1. amorphous In-Ga-Zn oxide (In:Ga:Zn = 3:2:1), O atom (bonded to 2 In and 2 Ga; 2.69 Å from the defect) at an O vacancy (charge 0; the missing O was bonded to 2 In and 2 Ga; nearest metals Ga at 1.7 Å, Ga at 1.8 Å, In at 2.0 Å, In at 2.4 Å and In at 3.5 Å): HSE06 on r2SCAN geometries (remark: such values missed their lab check; a learned potential made the glass; includes a lasting rearrangement of the glass) quadrupole coupling C_Q of ¹⁷O -3.56 MHz
2. corundum (Al2O3), Mg–Si defect pair (Mg_Al–Si_Al), energetically preferred configuration in each charge state: HSE06 (remark: not checked against measurements) relaxation volume (charge +1, Fermi level at the valence band top) 2.6 Å³, relaxation volume (charge +1, Fermi level at the conduction band bottom) 10.8 Å³
3. intermediate of the gas-phase ligand exchange TaH3Cp2 + AlCl3 → TaH3CpCl + AlCpCl2, singlet, with both the reactant and the product bonds: PW6B95-D3(BJ)//ωB97X-D3(BJ) (remark: not checked against measurements) enthalpy at 298 K relative to the separated reactants 47.7 kJ/mol
4. monoclinic (P21/c) HfO2 with La on 6.25% of the cation sites and compensating vacancies on 1.56% of the O sites, clamped to the polar phase's (111) plane at +1% biaxial strain, in its own lowest orientation, one quasi-random Hf30La2O63 cell: r2SCAN+rVV10 (remark: not checked against measurements) energy relative to the polar Pca21 film 32.4 meV per formula unit
5. a free-standing (001) film of 6 cation layers cut from polar orthorhombic (Pca21) Hf0.5Zr0.5O2, polar axis c, Hf and Zr in alternate planes, 1×2 cell, with 2 × (OH⁻ added on the positive face and H⁺ added on the negative face), doped with 2 Ga for Hf and 1 O vacancy per 53 Å² cell, dopants in the outermost cation layer at the polarization's negative face: LDA on r2SCAN+rVV10 geometries (remark: not checked against measurements; includes a lasting rearrangement of the host; sensitive to the arrangement of H) change on doping in the vacuum-level step (polarization's positive face minus polarization's negative face) 0.02 eV
6. Li interstitial in a-TiB2, geometry-optimized from the largest cavities, site average: PBEsol on r2SCAN geometries (remark: not checked against measurements; a learned potential made the glass; the glass settled further at some sites) solution energy (against bulk Li) -0.33 eV
7. [Cu(HO2)(H2O)5]2+ (solvent: water), octahedral, triplet, ligand bound by 1 OH, protonated at coordinated O; ligand, in any protonation state: peroxide: B3LYP-D4/C-PCM with no outer waters (remark: a ligand is largely a radical, so the oxidation state is only formal) O-H bond length of the most positive H 0.985 Å, zero-point energy 365.5 kJ/mol, coordination number of Cu 6
8. SiH2I2 adsorbed on Ni-terminated δ-Ni2Si(100) (axes b < a < c) precovered with 13.4 Si per nm², 1.05 nm² cell: optB88-vdW//rev-vdW-DF2 (remark: the same calculation in rev-vdW-DF2 missed its lab check on clean surfaces; an adsorbate has partly split; an adsorbed state may be short-lived; it may split as it lands; it binds differently on the clean surface) change in adsorption energy from the clean surface (positive if weaker) 1.79 eV
9. encounter complex in the gas-phase protolytic reaction of BCl2NH2 with NH3 yielding BCl(NH2)2 and HCl, in the singlet electronic state: r2SCAN-D4//ωB97X-D3(BJ) (remark: not checked against measurements) enthalpy at 298 K relative to the separated reactants -34.5 kJ/mol
10. (101)-oriented alpha-cristobalite SiO2 with 4.9 Q3 Si-OH surface sites per nm², band of the Si-O stretch of O bonded to Hf and Si (one mode per cell) at the reacting site before the step O-Hf(C5H5)(NMe2)(OH)* + H2O → O-Hf(C5H5)(OH)2* + HNMe2 (earlier: HfCp(NMe2)3 binds at O-H and loses NMe2 as HNMe2, then H2O replaces the grafted group's NMe2 with OH, releasing HNMe2), cell covering 1.6 square nanometres: rev-vdW-DF2 (remark: such values missed their lab check in r2SCAN+rVV10) harmonic wavenumber 995 cm-1
11. rutile GeO2 (P42/mnm) with a 3.12% Cl fraction on the O sublattice (2.2×10²¹ cm⁻³), periodically doped with neutral impurities, r2SCAN cell parameters from before doping: r2SCAN (remark: not checked against measurements) mean linear lattice strain if the cell were freed 1.415 %, lattice strain along c if the cell were freed 1.127 %, lattice strain perpendicular to c if the cell were freed 1.558 %, linear lattice strain per dopant density 6.32 Å³, theoretical change in the band gap from the dopants' lattice strain alone -0.559 eV
12. β-Si3N4(0001) with 6.0 OH/nm² and 6.0 NH/nm², band of the antisymmetric Si-N stretch of NH bonded to two Si (mixed with the Si-O stretch of OH bonded to Si; one mode per cell) at the reacting site before the step O-H* + HfCl4 → O-HfCl3* + HCl, cell covering 1.5 square nanometres: PBEsol (remark: not checked against measurements; rough, from few k-points) infrared intensity (per cell, summed over both in-plane directions) 410 km/mol